First-principles data

Task: estimate the HSE06 result for a thin (110)-oriented layer of IrCu (approximately 8 Å in thickness, {110}-oriented with respect to the parent tetragonal axes).
Answer: density of states within about 0.2 eV of the Fermi level 0.643 states/eV per atom

Q: What does vdW-DF-C09 give for the (100) facet of CoPt2Cu [I4/mmm, No. 139] (film 3.8 angstroms in thickness)?
A: The density of states within about 0.2 eV of the Fermi level is 1.285 states/eV per atom, the spin polarisation near the Fermi level is -62.64 % and the largest spin moment on one atom is 2.025 μB.

Task: estimate the HSE06 result for the (001) surface of InAl8 [I4/mmm] (6.0 Å film) (remark: doubtful).
Answer: density of states within about 0.2 eV of the Fermi level 0.422 states/eV per atom

Q: What does HSE06 give for the (11-20) facet of CaYRh4Sn2 [P-6m2, No. 187] (film 4.4 angstroms in thickness)?
A: The density of states within about 0.2 eV of the Fermi level is 0.516 states/eV per atom.

Task: estimate the HSEsol result for the (101) facet of Ti3Ru2 [P4/mmm, No. 123] (film 11.9 angstroms in thickness).
Answer: density of states within about 0.2 eV of the Fermi level 0.410 states/eV per atom

Q: What does HSE06 give for the (10-10) facet of NiAuSn6 [R-3, No. 148] (film 9.2 angstroms in thickness)?
A: The density of states within about 0.2 eV of the Fermi level is 0.334 states/eV per atom.

Task: estimate the HSE06 result for a thin (0001)-oriented layer of IrZn2Ge (about 8 Å thick, orientation given in the ordered crystal's axes, with copper in place of the outermost zinc).
Answer: density of states within about 0.2 eV of the Fermi level 0.397 states/eV per atom

Task: estimate the WC result for the (001) facet of ScCu2Si [Cmcm, No. 63] (film 6.3 angstroms in thickness).
Answer: density of states within about 0.2 eV of the Fermi level 0.606 states/eV per atom

Q: What does HSE06 give for a thin (10-10)-oriented layer of HfNbCSn (roughly 8 Å in thickness, outermost Sn sites occupied by Pb)?
A: The density of states within about 0.2 eV of the Fermi level is 0.496 states/eV per atom.

Task: estimate the HSE06 result for the (10-10) facet of CaIrSn [P-62m, No. 189] (film 12.4 angstroms in thickness) (remark: doubtful).
Answer: density of states within about 0.2 eV of the Fermi level 0.321 states/eV per atom

Q: What does LDA give for Y2SnN [P6_3/mmc, No. 194]?
A: The density of states within about 0.2 eV of the Fermi level is 0.297 states/eV per atom.

Q: What does WC give for Mg2Y2Cu [Ibam, No. 72]?
A: The density of states within about 0.2 eV of the Fermi level is 0.830 states/eV per atom.

Q: What does BEEF-vdW give for the (11-20) facet of CrV2MoN4 [P3m1, No. 156] (film 6.8 angstroms in thickness)?
A: The density of states within about 0.2 eV of the Fermi level is 0.706 states/eV per atom.

Q: What does r2SCAN+D3(BJ) give for the (110) surface of Hf5Zn [P4/mmm] (8.9 Å film)?
A: The density of states within about 0.2 eV of the Fermi level is 1.246 states/eV per atom.

Task: estimate the LDA result for the (100) facet of UCu2Si2 [I4/mmm, No. 139] (film 3.9 angstroms in thickness).
Answer: density of states within about 0.2 eV of the Fermi level 1.974 states/eV per atom and spin polarisation near the Fermi level 76.09 %

Task: estimate the rev-vdW-DF2 result for Y5RuCu4 [P4/mmm, No. 123].
Answer: density of states within about 0.2 eV of the Fermi level 0.643 states/eV per atom

Task: estimate the HSE06 result for the (110) facet of Rh5Ni [P4/mmm, No. 123] (film 3.8 angstroms in thickness).
Answer: density of states within about 0.2 eV of the Fermi level 1.426 states/eV per atom

Q: What does PBEsol give for the (100) surface of MgLaRhGe2 [I-4m2] (10.4 Å film)?
A: The density of states within about 0.2 eV of the Fermi level is 0.614 states/eV per atom.

Q: What does LDA give for the (110) facet of TaW2Mo8 [C2/m, No. 12] (film 8.3 angstroms in thickness)?
A: The density of states within about 0.2 eV of the Fermi level is 0.931 states/eV per atom.

Q: What does PBEsol give for the (100) facet of Nb3MoCN2 [Immm, No. 71] (film 4.4 angstroms in thickness) (remark: doubtful)?
A: The density of states within about 0.2 eV of the Fermi level is 0.521 states/eV per atom.

Task: estimate the MS-PBEl result for the (111) facet of Mg6Ga2N [Fm-3m, No. 225] (film 5.0 angstroms in thickness) (remark: doubtful).
Answer: density of states within about 0.2 eV of the Fermi level 0.458 states/eV per atom

Task: estimate the MS1 result for the (0001) surface of Ca4Pt2Pd [R-3m] (7.9 Å film).
Answer: density of states within about 0.2 eV of the Fermi level 0.359 states/eV per atom

Task: estimate the LDA result for the (100) facet of ZrNiSi [Imm2, No. 44] (film 7.8 angstroms in thickness).
Answer: density of states within about 0.2 eV of the Fermi level 0.789 states/eV per atom

Q: What does HSE06 give for a thin (11-20)-oriented layer of Pt7Ni2 (~7 Å slab cut parallel to {211} of the cubic parent structure, with Au occupying the outermost Pt sites)?
A: The density of states within about 0.2 eV of the Fermi level is 0.352 states/eV per atom, the spin polarisation near the Fermi level is -20.57 % and the largest spin moment on one atom is 1.488 μB.